Computed values

When a N atom occupying an O lattice site (6-fold site) in Cd2CaCs2O4 (C2/m) (1-in-12 replacement) is calculated with r²SCAN, the substitution energy is 4.79 eV.

We ran r²SCAN on the (001) surface of ZrVGe (I4/mmm) (14.4 Å film) and found that its work function is 2.96 eV.

When a (100)-oriented surface of PdGeBi (C2/m) (8.8-Å-thick slab) is calculated with r²SCAN, the computed band gap Eg is 0.00 eV.

When a (010)-oriented surface of SrHOBr (C2/m) (8.5-Å-thick slab) is calculated with r2SCAN+D3(BJ), the ionisation energy is 6.11 eV.

We ran GGA-PBEsol on a (11-20)-oriented surface of ordered Ca2NBr0.5I0.5 (R-3m) (7.4-Å-thick slab) and found that its ionisation energy is 3.32 eV.

We ran LDA on a Ga atom occupying a Sn lattice site in Sn2RbCl5 (I4/mcm) (x_Ga = 25%) and found that its total magnetic moment per cell is 1 μB and its highest spin moment of any atom is 0.222 μB.

When a (0001)-oriented surface of Al4Rh3 (R-3m) (13.4-Å-thick slab) is calculated with r²SCAN, the mean distance to the closest neighbouring atom is 2.500 Å, the slab thickness between the outermost nuclei is 11.68 Å and the minimum atomic pair distance r_min is 2.490 Å.

We ran r²SCAN on a Tl atom occupying an Al lattice site in AlAgZr2 (P4/mmm) (1-in-8 replacement) and found that its a-axis lattice constant is 3.071 Å, its unit-cell edge length c is 8.309 Å, its ⟨d⟩ from the doped site to its 12 NNs is 3.057 Å and its relative change in volume per atom is 1.211 %.

We ran DD-RSH-CAM on Al2GaIn3P6 (Cm) and found that its computed largest spacing between adjacent energy levels near the Fermi level is 2.182 eV and its computed E_gap (HOMO-LUMO) is 2.182 eV.

We ran PET-OMAD-S (machine-learned potential) on BiCdRbBr5Cl (P1) and found that its transverse wave speed cT in a polycrystalline solid is 1.009 km s⁻¹ and its elastic-constant Debye temperature TD is 101.2 K.

When a (110)-oriented surface of cerium disilicide (I41/amd) (10.0-Å-thick slab) is calculated with r²SCAN, the surface energy per unit area is 1.00 J m-2.

We ran GGA-PBEsol on a (010)-oriented surface of ordered In0.4Ga0.6As0.2Sb0.8 (Imm2) (8.8-Å-thick slab) and found that its computed band gap Eg is 0.26 eV.